Calculated properties

We ran DFT (r2SCAN) on SiBi3O7 (space group C2221) and found that its density of states within about 0.4 eV of the Fermi level is 0.270 states/eV per atom.
We ran DFT (PBEsol) on a neutral missing In atom (site 4 of 5) in tetragonal Ba2AgIn7 (space group P-4m2) (30-atom cell) (remark: doubtful: a label or description may not fit the structure that was computed) and found that its density of states within about 0.4 eV of the Fermi level is 0.436 states/eV per atom.
When hexagonal HfAuIn (space group P-6m2) is calculated with TM (remark: doubtful), the density of states within about 0.4 eV of the Fermi level is 0.486 states/eV per atom.
We ran DFT (PBEsol) on RuPt12Pd3 (space group P4/mmm) and found that its density of states within about 0.4 eV of the Fermi level is 1.480 states/eV per atom.
When monoclinic Ta12Ag2Ir13 (space group Cm) (close pair) is calculated with DFT (PBEsol), the density of states within about 0.4 eV of the Fermi level is 0.704 states/eV per atom.
When a Cd atom occupying a Pd lattice site in cubic Pd3In (space group Pm-3m) (1 in 24) is calculated with BEEF-vdW, the density of states within about 0.4 eV of the Fermi level is 0.615 states/eV per atom.
When a Si atom occupying a Bi lattice site in tetragonal Sr4BiP2 (space group I-42d) (1 in 4) is calculated with optPBE-vdW, the density of states within about 0.4 eV of the Fermi level is 0.779 states/eV per atom.
We ran vdW-DF-cx on a neutral missing Ta atom in a sheet of TaPdNiTe3 (36-atom cell) and found that its density of states within about 0.4 eV of the Fermi level is 0.597 states/eV per atom.
We ran DFT (r2SCAN) on a neutral missing Mg atom (4-fold site) in tetragonal SrMg2Sn2 (space group P4/nmm) (30-atom cell) and found that its density of states within about 0.4 eV of the Fermi level is 0.300 states/eV per atom.
When a Co atom occupying a Pd lattice site in tetragonal Pt6PdAl (space group P4/mmm) (1 in 4) is calculated with rVV10, the density of states within about 0.4 eV of the Fermi level is 0.960 states/eV per atom, the spin polarisation near the Fermi level is -7.22 %, the net spin moment of the cell is 2.708 μB and the largest spin moment on one atom is 1.960 μB.
We ran DFT (PBEsol) on neutral antisite Ir on the Ni sublattice in tetragonal MgIr4NiGa2 (space group P4/mmm) (32-atom cell) and found that its density of states within about 0.4 eV of the Fermi level is 0.646 states/eV per atom, its spin polarisation near the Fermi level is -8.21 %, its net spin moment of the cell is 2.89 μB and its largest spin moment on one atom is 0.715 μB.
We ran hybrid DFT (HSE06) on a Cu atom occupying a Ga lattice site in tetragonal LaAu5Ga2Sn (space group P4/mmm) (1 in 8) and found that its density of states within about 0.4 eV of the Fermi level is 0.345 states/eV per atom.
We ran hybrid DFT (HSE06) on a neutral missing In atom in monoclinic InGa2AlAs4 (space group C2/m) (32-atom cell) and found that its density of states within about 0.4 eV of the Fermi level is 0.332 states/eV per atom.
When a neutral missing N atom (site 4 of 6) in monoclinic Ga4N3As (space group Pm) (32-atom cell) is calculated with WC, the density of states within about 0.4 eV of the Fermi level is 0.116 states/eV per atom.
When Pd substituting for Ru in RuIr3Co3 (space group P63/m) (1 in 4) is calculated with DFT (r2SCAN), the density of states within about 0.4 eV of the Fermi level is 1.043 states/eV per atom, the spin polarisation near the Fermi level is -2.82 %, the net spin moment of the cell is 29.33 μB and the largest spin moment on one atom is 2.014 μB.
We ran r2SCAN+SOC on Pb substituting for Al (5-fold site) in LaPdAgAl2 (space group Cmme) (1 in 12) and found that its density of states within about 0.4 eV of the Fermi level is 0.590 states/eV per atom.
We ran DFT (PBEsol) on a neutral missing P atom in trigonal Ca2Au2PSb (space group P3m1) (24-atom cell) (remark: doubtful) and found that its density of states within about 0.4 eV of the Fermi level is 0.191 states/eV per atom.
When a S atom occupying an O lattice site (site 2 of 4) in orthorhombic IrBi3O7 (space group Cmcm) (1 in 28) is calculated with BEEF-vdW, the density of states within about 0.4 eV of the Fermi level is 0.382 states/eV per atom.
We ran DFT (r2SCAN) on a Ga atom occupying an In lattice site in tetragonal Ag3In (space group I4/mmm) (12.5% Ga) (remark: doubtful: the k-mesh, or the interpolation on it, may be too coarse) and found that its density of states within about 0.4 eV of the Fermi level is 0.280 states/eV per atom.
When rhombohedral Nb2Mn3Pt (space group R-3m) is calculated with HSEsol, the density of states within about 0.4 eV of the Fermi level is 0.555 states/eV per atom.
When neutral antisite In on the Ru sublattice (next to 4 In, 6 Ru and 4 Zr) in tetragonal Zr2Ru3In (space group P4/mmm) (24-atom cell) is calculated with hybrid DFT (HSE06), the density of states within about 0.4 eV of the Fermi level is 0.214 states/eV per atom.
When a neutral missing Si atom (site 6 of 6) in orthorhombic ordered Ge2.5Si4.5C (space group Pmm2) (32-atom cell) is calculated with hybrid DFT (HSE06), the density of states within about 0.4 eV of the Fermi level is 0.143 states/eV per atom.
When an As atom occupying a Se lattice site (next to 3 W) in orthorhombic W3ReSe4Te4 (space group Imm2) (25% As) is calculated with DFT-LDA, the density of states within about 0.4 eV of the Fermi level is 0.429 states/eV per atom.
When a neutral N vacancy (next to 3 Mo and 3 W) in Ta2W2MoN5 (space group P-6m2) (40-atom cell) is calculated with DFT (PBEsol), the density of states within about 0.4 eV of the Fermi level is 0.324 states/eV per atom.
When a neutral H interstitial in Zr3SeTe5 (space group P3m1) (36-atom cell) is calculated with HSE06+D3(BJ), the density of states within about 0.4 eV of the Fermi level is 0.176 states/eV per atom.
We ran hybrid DFT (HSE06) on TaZn2 (space group P63/mmc) and found that its density of states within about 0.4 eV of the Fermi level is 0.414 states/eV per atom.
We ran hybrid DFT (HSE06) on a S atom occupying a B lattice site in monoclinic tungsten monoboride (space group C2/c) (1 in 14) and found that its density of states within about 0.4 eV of the Fermi level is 0.292 states/eV per atom.
When a Cu atom occupying a Ru lattice site in rhombohedral VRuCoSi3 (space group R3m) (1 in 4) is calculated with DFT (PBEsol), the density of states within about 0.4 eV of the Fermi level is 0.593 states/eV per atom.
We ran hybrid DFT (HSE06) on Ni substituting for Cu in BaCu2Al3 (space group P6/mmm) (1 in 12) and found that its density of states within about 0.4 eV of the Fermi level is 0.311 states/eV per atom.
When tetragonal Nb10MoWSn4 (space group I-42m) is calculated with BEEF-vdW, the density of states within about 0.4 eV of the Fermi level is 1.018 states/eV per atom.
We ran DFT (PBEsol) on monoclinic MoPO4F (space group C2/c) and found that its density of states within about 0.4 eV of the Fermi level is 0.313 states/eV per atom and its spin polarisation near the Fermi level is 98.68 %.
We ran HSEsol on orthorhombic MoW2O8 (space group Amm2) and found that its density of states within about 0.4 eV of the Fermi level is 0.149 states/eV per atom.